Calculated properties

Within r²SCAN, cleavage along a (0001) plane decorated with B interstitials in ruthenium (Ru) [P6_3/mmc] (3.95 B per nm² or 1 per 4 primitive cells of the plane, neutral cell, cut between atomic planes 2.13 Å apart) is found to have a decohesion stress at 2.2 Å opening without atomic relaxation of 6.47 GPa. Cleavage along a (111) plane decorated with He interstitials in aluminum (Al) [Fm-3m] (3.63 He per nm² or 1 per 4 primitive cells of the plane, neutral cell, cut between atomic planes 2.30 Å apart) was studied in r²SCAN (remark: the guests by themselves already part the crystal), where its decohesion stress at 0.25 Å opening without atomic relaxation equals 2.28 GPa, its decohesion stress at 0.45 Å opening without atomic relaxation equals 2.97 GPa, its decohesion stress at 0.65 Å opening without atomic relaxation equals 3.24 GPa, its decohesion stress at 0.72 Å opening without atomic relaxation equals 3.26 GPa, its decohesion stress at 0.9 Å opening without atomic relaxation equals 3.16 GPa and its decohesion stress at 1.4 Å opening without atomic relaxation equals 2.29 GPa. Cleavage fracture on (110) planes in sodium chloride (NaCl) [Fm-3m] (cut between atomic planes 1.98 Å apart, with Na and Cl outermost on both sides) was studied in r²SCAN, where its decohesion stress at 1.05 Å opening without atomic relaxation equals 4.14 GPa, its decohesion stress at 1.4 Å opening without atomic relaxation equals 3.04 GPa, its decohesion stress at 1.9 Å opening without atomic relaxation equals 1.85 GPa, its decohesion stress at 2.6 Å opening without atomic relaxation equals 0.71 GPa and its decohesion stress at 3.6 Å opening without atomic relaxation equals 0.26 GPa. Within r²SCAN, (111) cleavage with V replacing Cu atoms at the fracture plane in copper (Cu) [Fm-3m] (4.52 V per nm² or 1 per 4 primitive cells of the plane, neutral cell, cut between atomic planes 2.06 Å apart) is found to have a decohesion stress at 2.2 Å opening without atomic relaxation of 4.18 GPa.